First-principles data

Crystal; Symmetry; Case; Functional; Result
Ag2MgSiSe3S; Cm; -; DFT-r2SCAN; "electron mass (along b) 0.19 m_e; electron mass (at 5° from a) 0.20 m_e; electron mass (at 5° from the normal to the ab plane) 0.22 m_e"
RbBaAs; Pnma; -; r2SCAN+rVV10; electron effective mass 0.25 electron masses
GaSi3C3N; Pm; -; DFT-r2SCAN; "electron density of states mass 0.68 m_e; effective density of conduction states at 300 K 1.4e+19 per cm³; distance to the next conduction band 0.63 eV; hole mass 0.84 m_e; hole density of states mass 1.1 m_e; effective density of valence states at 300 K 2.8e+19 per cm³"
PbGaNpO5; C2/c; -; DFT-HSE06; calculated least direct gap 2.95 eV
Na2CeNpBr8; P-1; -; r2SCAN+U; "energy above hull 41 meV/atom; density 4.21 g/cm³"
MgNi3In2; Cmmm; -; DFT-r2SCAN; bulk modulus 122 GPa
ScPd4Sn; C2/m; -; DFT-r2SCAN; "plasma frequency 4.94 eV; rms Fermi velocity 5.78 ×10⁵ m/s; resistivity times mean free path 12.4 ×10⁻¹⁶ Ω m²; lowest plasma frequency 4.45 eV; highest plasma frequency 5.59 eV; resistivity times mean free path along best axis 10.4 ×10⁻¹⁶ Ω m²"
Sc4Ag3Ga; P4/mmm; -; DFT-r2SCAN; "colour CIELAB (L*) 72; colour CIELAB (a*) 5; colour CIELAB (b*) 2; colour CIELAB (C*) 6"
BaSrNiF6; P-31c; -; r2SCAN+U; electron effective mass 30.00 electron masses
YInSnCl6; P312; 119Sn Mössbauer spectroscopy; r2SCAN+rVV10; "isomer shift against CaSnO3 or SnO2 (Sn) 4.37 mm/s; quadrupole splitting (Sn) -0.15 mm/s; field gradient Vzz (Sn) 1.83 ×10²¹ V/m²; field gradient's asymmetry (Sn) 0.00"
FrFeS2; C2/c; -; r2SCAN+rVV10; "mean Bader charge (Fr) 0.84 e; mean Bader charge (Fe) 1.12 e; mean Bader charge (S) -0.98 e"
BaZnH4; I4_1/amd; -; DFT-r2SCAN; "mean Bader basin volume (Ba) 26.6 Å³; mean Bader basin volume (Zn) 16.6 Å³; mean Bader basin volume (H) 10.1 Å³"
Li4TeO5; P-1; -; DFT-r2SCAN; bulk modulus 83 GPa
Na3Ho2SbSe6; C2/m; -; r2SCAN+rVV10 shifted to the HSE06 gap; "refractive index at 589 nm (perpendicular to the ab plane) 2.73; refractive index at 589 nm (along b) 3.04; refractive index at 589 nm (along a) 3.05"
Cs2KInI4; P2/m; -; r2SCAN+rVV10; "energy above hull 49 meV/atom; cohesive energy 2.77 eV/atom; density 3.94 g/cm³; formation energy with spin-orbit coupling -1.391 eV/atom"
Mg7Ga2Al2; P-1; -; DFT-r2SCAN; volume 20.7 Å³ per atom
MgHfZr2; R3m; -; DFT-r2SCAN; resistivity times mean free path along worst axis 32.6 ×10⁻¹⁶ Ω m²
CaLaPd2P2; P-3m1; -; DFT-r2SCAN; "mean Bader charge (Ca) 1.45 e; mean Bader charge (La) 1.68 e; mean Bader charge (Pd) -0.58 e; mean Bader charge (P) -0.99 e"
CaLaZn10; Pmmm; -; DFT-r2SCAN; formation energy -0.31 eV per atom
V3FeRu4; R-3m; -; DFT-r2SCAN; "resistivity times mean free path along worst axis 15.4 ×10⁻¹⁶ Ω m²; spin polarisation of current -76 %"
Ni7InSb2; I4/mmm; -; DFT-r2SCAN; "interband ε2 (0.5 eV) 66; interband ε2 (0.75 eV) 76; interband ε2 (1 eV) 55; interband ε2 (1.25 eV) 39; interband ε2 (1.5 eV) 27; interband ε2 (2 eV) 15"
Pd5Te; C2/m; -; DFT-r2SCAN; formation energy -0.21 eV per atom
PbPdP2O7; Pnma; -; DFT-r2SCAN; "elastic constant (C11) 118 GPa; elastic constant (C12) 46.5 GPa; elastic constant (C13) 29.4 GPa; elastic constant (C22) 70.5 GPa; elastic constant (C23) 21.1 GPa; elastic constant (C33) 78.0 GPa"
BiVSe2; C2; -; DFT-r2SCAN; states at the Fermi level 0.17 per eV per atom
CsTlPuO4; Imma; -; DFT-r2SCAN; hole mass (along a) 1.7 m_e
SnO; Pbcm; -; r2SCAN+rVV10; "electron mass (along c) 0.28 m_e; electron mass (along b) 0.44 m_e; electron mass (along a) 0.47 m_e"
CaRh3GaSn; P-6m2; -; DFT-r2SCAN; "absorption of a small sphere in water (400 to 700 nm) 25 μm²/μm³; absorption of a small sphere in water (700 to 1350 nm) 4.8 μm²/μm³"
CaNiRhP2; I4/mmm; -; DFT-r2SCAN; "interband ε2 (0.5 eV) 49; interband ε2 (0.75 eV) 40; interband ε2 (1 eV) 30; interband ε2 (1.25 eV) 26; interband ε2 (1.5 eV) 24; interband ε2 (2 eV) 17"
BaTe2O6; Cmcm; -; DFT-r2SCAN; electron effective mass 1.10 electron masses
Sb3Br2F16; C2/c; -; r2SCAN+rVV10; site moments (Br) 0.27 μB
K3TlNp2S6; C2/m; 237Np Mössbauer spectroscopy; r2SCAN+rVV10; isomer shift against NpAl2 (Np) -3 mm/s
Hf2Al; I4/mcm; -; DFT-r2SCAN; "field gradient Vzz (Hf) 11.5 ×10²¹ V/m²; field gradient's asymmetry (Hf) 0.74; quadrupole coupling size (Hf) 938 MHz; highest NQR line (Hf) 189 MHz; field gradient Vzz (Al) 1.40 ×10²¹ V/m²; field gradient's asymmetry (Al) 0.00"